First-principles data

When orthorhombic CoYSm (Immm) (-1% (100) biaxial strain) is calculated with PBEsol+DMFT, the highest long-lived on-site d-electron moment in the paramagnetic (PM) phase is 0.156 μ_B, the largest instantaneous d-shell magnetic moment is 1.423 μ_B and the ratio of the quasiparticle effective mass to the band mass is 1.132.
When MnPSe4 (C2/m) is calculated with PBEsol+DMFT, the highest long-lived on-site d-electron moment in the paramagnetic (PM) phase is 2.562 μ_B and the largest instantaneous d-shell magnetic moment is 2.932 μ_B.
We ran PBEsol+DMFT on Fe3Pt (Immm) and found that its highest long-lived on-site d-electron moment in the paramagnetic (PM) phase is 2.288 μ_B and its largest instantaneous d-shell magnetic moment is 2.621 μ_B.
We ran PBEsol+DMFT on tetragonal Pt$_2$MnMgN (P4/mmm) (remark: not the ground state) and found that its highest long-lived on-site d-electron moment in the paramagnetic (PM) phase is 3.280 μ_B and its largest instantaneous d-shell magnetic moment is 3.475 μ_B.